Crystal & System & Functional & Remark & Binding energy (positive if bound) relative to interstitial H 5.2 Å into the β-Ga2O3 (Fermi level at the VBM of β-Ga2O3) [eV] & Binding energy (positive if bound) relative to interstitial H 5.2 Å into the β-Ga2O3 (Fermi level at mid-gap of β-Ga2O3) [eV] \\
\hline
an O vacancy with added H near the interface of amorphous SiO2 on β-Ga2O3(-201) & 1.0 Å into the β-Ga2O3 from interface 1 & HSE06 & one site in one model; a nearby site is lower; a lower state of another sort isn't counted; the passivant doesn't stay bonded at the defect; includes a wider rearrangement of the stack; its depth differs with its charge; not checked against measurements & 1.09 & 1.09 \\